Formula & Symmetry & Case & Theory & Remark & Result \\
\hline
cubic LiGa$_3$ & Pm-3m & (1 1 1)-oriented surface, 4.6 Å thick film & PET-OMat-S (machine-learned potential) & - & surface energy 0.4 J/m2 \\
cubic ordered Na$_{0.75}$Li$_{0.25}$H & Pm-3m & - & DFT-PBEsol & - & mean electronic relative permittivity 3.411; long-wavelength refractive index (mean over directions) 1.847; birefringence (extraordinary less ordinary index) 0.000 \\
tetragonal TiHfCN & I-4m2 & point defect Mo$_\text{Ti}$, 1 in every 8 substituted & DFT-PBEsol & - & substitution energy 2.2 eV \\
trigonal ordered In$_{0.5}$Ga$_{0.5}$As & P3m1 & (11-20)-oriented surface, 4.1 Å thick film & DFT-PBEsol & - & surface energy 0.4 J/m2 \\
6R-calcium disilicide & R-3m & - & WC & - & density of states within about 0.4 eV of the Fermi level 0.185 states/eV per atom \\
cubic Hf$_3$SnO$_8$ & P-43m & neutral point defect Cu$_\text{i}$, relative to the pure elements, supercell of 24 atoms & LAK & doubtful: it includes the strain energy of another functional's geometry & defect formation energy 5.7 eV \\
monoclinic WGeSi & C2/m & (1 0 0)-oriented surface, 8.3 Å thick film & revPBE & - & computed band gap 0.0 eV \\
ZrN & P63/mmc & (10-10) surface, 8.2 Å film & revPBE & doubtful: it includes the strain energy of another functional's geometry & surface energy 1.5 J/m2 \\
cubic titanium dihydride & - & - & optB88-vdW & - & density of states within about 0.4 eV of the Fermi level 0.481 states/eV per atom \\
monoclinic Ni$_3$Sn$_2$Sb$_2$ & C2/m & (0 0 1)-oriented surface, 10.2 Å thick film & PW91 & - & work function 4.3 eV \\
trigonal ordered Ga$_{0.5}$Al$_{0.5}$Sb & P3m1 & neutral point defect v$_\text{Al}$ (site 3 of 3), cell size N$_{atoms}$ = 36 & DFT-PBEsol & - & mean outward shift of the defect site's first shell of neighbours -0.331 Å; largest shift of a host atom 0.385 Å \\
zinc-blende SiGe & F-43m & (110) surface, 5.9 Å film, hydrogen-capped & PW91+SOC & - & ionization energy 4.7 eV \\